Computed values

DFT-r2SCAN run on BaMg₄Ge₃ in P4/mmm, #123 finished: total magnetic moment per atom = 0.00 μB per atom
r2SCAN+rVV10 run on Dy₃Sb₂Te in Immm, #71 (remark: 4f moments left out) finished: total magnetic moment per atom = 0.00 μB per atom
r2SCAN+rVV10 run on Hg₅Tl₇ in C2/m, #12 finished: total magnetic moment per atom = 0.00 μB per atom
DFT-r2SCAN run on Mg₅Ag₃ in I4/mcm, #140 finished: total magnetic moment per atom = 0.00 μB per atom
r2SCAN+rVV10 run on Ta₂Pd₃S₈ in Pbam, #55 finished: total magnetic moment per atom = 0.00 μB per atom
r2SCAN+rVV10 run on Pd₅AgSi in P4/mmm, #123 finished: total magnetic moment per atom = 0.00 μB per atom
r2SCANh run on titanium(IV) carbonate in P2₁/c, #14 finished: total magnetic moment per atom = 0.00 μB per atom
DFT-r2SCAN run on CeTi₄N₆ in Cmcm, #63 finished: total magnetic moment per atom = 0.00 μB per atom
DFT-r2SCAN run on Ca3Al2Si3O12 in Ia-3d finished: total magnetic moment per atom = 0.00 μB per atom
r2SCAN+rVV10 run on Zn₃BeTe₄ in P4̄3m, #215 finished: total magnetic moment per atom = 0.00 μB per atom
DFT-r2SCAN run on SrTe₃O₈ in P4₂/m, #84 finished: total magnetic moment per atom = 0.00 μB per atom
DFT-PBEsol run on SrCa₃Ni₄(SO₄)₈ in C2, #5 finished: total magnetic moment per atom = 0.00 μB per atom